Calculations on SmNiO3 (Pnma) with DFT (r2SCAN) yield a Ni site magnetic moment without 4f moments of 0.96 μ_B.